r2SCAN+SOC gives rubidium substituting for cesium (Rb_Cs) in Br5ClCs2W (I4mm) (1/8 substitution) a N(E) within ~0.4 eV of EF of 0.674 states/eV per atom.
r2SCAN+SOC gives PrRu2P2 (I4/mmm) a N(E) within ~0.4 eV of EF of 0.660 states/eV per atom, a largest atomic spin magnetic moment of 1.980 μ_B and a largest single-atom μ_orb (magnitude) of 0.445 μ_B.